Computed values

compound; system; functional; remark; log10 of the desorption rate constant in s⁻¹ (200 °C); log10 of the desorption rate constant in s⁻¹ (300 °C); log10 of the desorption rate constant in s⁻¹ (400 °C)
CH3CH2CH3 on Ru(10-11); -; detailed balance with unit sticking on optB88-vdW//rev-vdW-DF2; the same calculation in rev-vdW-DF2 missed its lab check on binding energies; 9.9; 10.8; 11.4
H2O2 on Ni(111); -; detailed balance with unit sticking on r²SCAN+rVV10//rev-vdW-DF2; the same calculation in rev-vdW-DF2 missed its lab check on binding energies; 8.1; 9.3; 10.1
SiH3OC(CH3)(CHC(CH3)(O)) adsorbed on Co/Si-terminated CoSi(100); -; detailed balance with unit sticking on RPBE//rev-vdW-DF2; "the same calculation in rev-vdW-DF2 missed its lab check on binding energies; a lower, chelated state may have been missed"; 9.2; 11.1; 12.4
NO adsorbed on Sc/Si-terminated ScSi(010) (axes c < a < b); -; detailed balance with unit sticking on RPBE//rev-vdW-DF2; the same calculation in rev-vdW-DF2 missed its lab check on binding energies; -11.4; -6.6; -3.2
MoF5 adsorbed on the Si-terminated (10-11) surface of hexagonal MoSi2; -; detailed balance with unit sticking on r²SCAN+rVV10//rev-vdW-DF2; "the same calculation in rev-vdW-DF2 missed its lab check on binding energies; the surface itself rearranges"; -11.8; -6.4; -2.7
CH3CH2CH3* on Si-terminated NiSi2(111); -; detailed balance with unit sticking on rev-vdW-DF2; this method missed its lab check on binding energies; 12.6; 12.9; 13.2
AlHI2 adsorbed on the Al/Ni-terminated NiAl(110) surface; -; detailed balance with unit sticking on RPBE//rev-vdW-DF2; the same calculation in rev-vdW-DF2 missed its lab check on binding energies; 4.6; 6.8; 8.3
CH3CHCH2 on Cu(111); -; detailed balance with unit sticking on rev-vdW-DF2; this method missed its lab check on binding energies; 12.2; 12.8; 13.3
NO* on Si-terminated NbSi2(10-12); -; detailed balance with unit sticking on RPBE//rev-vdW-DF2; "the same calculation in rev-vdW-DF2 missed its lab check on binding energies; the surface itself rearranges; some starts fell apart, so it may be short-lived"; -3.3; 0.2; 2.7
AlH2(EtCp) adsorbed on Al/Co-terminated CoAl(110); -; detailed balance with unit sticking on RPBE//rev-vdW-DF2; "the same calculation in rev-vdW-DF2 missed its lab check on binding energies; some starts fell apart, so it may be short-lived"; -0.6; 3.0; 5.5
AlH3 adsorbed on the Al/Sc-terminated Al3Sc(111) surface; -; detailed balance with unit sticking on r²SCAN+rVV10//rev-vdW-DF2; "the same calculation in rev-vdW-DF2 missed its lab check on binding energies; some starts fell apart, so it may be short-lived"; -6.0; -2.2; 0.4
WOBr on W(110); -; detailed balance with unit sticking on optB88-vdW//rev-vdW-DF2; the same calculation in rev-vdW-DF2 missed its lab check on binding energies; -51.0; -38.9; -30.4
CH3NCH2* on Si-terminated TaSi2(10-12); -; detailed balance with unit sticking on r²SCAN+rVV10//rev-vdW-DF2; the same calculation in rev-vdW-DF2 missed its lab check on binding energies; -3.1; 0.6; 3.2
NiI2 adsorbed on Ni-terminated δ-Ni2Si(100) (axes b < a < c); -; detailed balance with unit sticking on RPBE//rev-vdW-DF2; "the same calculation in rev-vdW-DF2 missed its lab check on binding energies; some starts fell apart, so it may be short-lived"; -17.4; -11.3; -7.1
CH3NH2 adsorbed on Al/Ir-terminated IrAl(110); -; detailed balance with unit sticking on RPBE//rev-vdW-DF2; the same calculation in rev-vdW-DF2 missed its lab check on binding energies; 12.5; 13.2; 13.7
(CH3)3CNH2 on Co(0001); -; detailed balance with unit sticking on r²SCAN+rVV10//rev-vdW-DF2; the same calculation in rev-vdW-DF2 missed its lab check on binding energies; 4.3; 6.5; 8.0
BHF2 on Mo(111); -; detailed balance with unit sticking on rev-vdW-DF2; this method missed its lab check on binding energies; 4.4; 6.5; 7.9
AlFI2 adsorbed on Al/Rh-terminated RhAl(110); -; detailed balance with unit sticking on optB88-vdW//rev-vdW-DF2; "the same calculation in rev-vdW-DF2 missed its lab check on binding energies; a bond is so stretched that an adsorbate may be little more than its pieces; some starts fell apart, so it may be short-lived"; -14.2; -8.8; -5.1
Hacac adsorbed on Al-terminated θ-CuAl2(001); Hacac: acetylacetone (enol); detailed balance with unit sticking on optB88-vdW//rev-vdW-DF2; the same calculation in rev-vdW-DF2 missed its lab check on binding energies; -3.2; 0.8; 3.5
cyclo[CH(SiI3)CHCHCHCH] adsorbate on the Ru/Si-terminated (110) facet of RuSi (CsCl type); -; detailed balance with unit sticking on rev-vdW-DF2; this method missed its lab check on binding energies; 3.6; 6.4; 8.3
CH3OH on Ir(111); -; detailed balance with unit sticking on optB88-vdW//rev-vdW-DF2; the same calculation in rev-vdW-DF2 missed its lab check on binding energies; 9.4; 10.5; 11.3
CH2NH adsorbed on Mo/N-terminated β-Mo2N(001); -; detailed balance with unit sticking on r²SCAN+rVV10//rev-vdW-DF2; the same calculation in rev-vdW-DF2 missed its lab check on binding energies; -10.8; -5.8; -2.4
POF3 on Rh(211); -; detailed balance with unit sticking on rev-vdW-DF2; "this method missed its lab check on binding energies; some starts fell apart, so it may be short-lived"; 8.0; 9.5; 10.5
TiCl4* on Al-terminated Al3Ti(110); -; detailed balance with unit sticking on r²SCAN+rVV10//rev-vdW-DF2; the same calculation in rev-vdW-DF2 missed its lab check on binding energies; -8.2; -3.8; -0.7